Calculated properties

Crystal; Symmetry; Theory; Total magnetic moment per atom [Bohr magnetons per atom]
YbCd; Pm-3m, cubic; BEEF-vdW; 0.00
K2Cd3Tl; R-3m, rhombohedral; DFT (r2SCAN); 0.00
KTaN2; Cm, monoclinic; DFT (r2SCAN); 0.00
W2O3SBr4; Cm, monoclinic; r2SCAN+rVV10; 0.00
YOs3B2; P6/mmm, hexagonal; DFT (r2SCAN); 0.00
CsTl(NO3)2; Pmm2, orthorhombic; DFT (r2SCAN); 0.00
ZrNiCuSn; F-43m; DFT (r2SCAN); 0.00
YZnAlSi; Pmmm, orthorhombic; DFT (r2SCAN); 0.00
Ga2SiF6; Fm-3m; r2SCAN+rVV10; 0.00
Na3AlP2; Ibam; r2SCAN+rVV10; 0.00
ScNiP; Pnma; DFT (r2SCAN); 0.00
NaSnSbS3; P3m1, trigonal; DFT (PBE); 0.00